Calculated properties

NaYF₄ [R3̄m, No. 166] was studied in PET-MAD-S 1.6+D3(BJ) (machine-learned potential), where its bulk modulus equals 60 GPa. Ca₄BiNbS₈ [C2/m, No. 12] was studied in PET-MAD-S 1.6 (machine-learned potential), where its bulk modulus equals 46 GPa. Within PET-OMat-S (machine-learned potential), MgCuO₂ [Pmn2₁, No. 31] is found to have a bulk modulus of 122 GPa. MgCdHf2O6 [R3] was studied in SevenNet-l3i5+D3(BJ) (machine-learned potential), where its bulk modulus equals 145 GPa.